Computed values

Formula  Space group  Case  Method  Remark  Work function [eV]
CuPd₃Pt₂  P4/mmm  (110)-oriented surface, 3.9 Å thin film  r²SCAN+SOC  -  5.26
Ga₂ZnAu₂La  P3̄m1  (112̄0)-oriented surface, 8.8 Å thin film  PBEsol  -  4.05
Au3AgZn4  R-3m  (11-20) surface, 4.4 Å film  PBEsol  -  4.68
Ag₈Au  -  slab cut parallel to the (110) plane, ~12 Å thick ({100} of the parent cubic lattice), outermost Ag replaced by In  LDA  -  4.13
Ni₅Pt₂  C2/m  (100)-oriented surface, 11.9 Å thin film  HSE06  -  4.73
Ga₂Rh₄Mg₅  P1̄  (001)-oriented surface, 22.4 Å thin film  HSE06  -  4.33
La₂Ca₃  R3̄m  (112̄0)-oriented surface, 7.5 Å thin film  BEEF-vdW  -  2.94
MnFe3Co  Imm2  (110) surface, 4.0 Å film  r2SCAN  doubtful  4.86
VInCGe  R3m  free-standing 2D crystal, 4-layer slab  rev-vdW-DF2  doubtful  4.12
Ni₂SrGe  R3̄m  (101̄0)-oriented surface, 9.4 Å thin film  PBEsol  -  3.70
La3Pd2CuAl3  P-62m  (10-10) surface, 6.3 Å film  r2SCAN  -  2.45
GaZnPdRh  -  slab cut parallel to the (110) plane, ~8 Å thick, outermost Ga replaced by Cd  HSE06  doubtful  4.38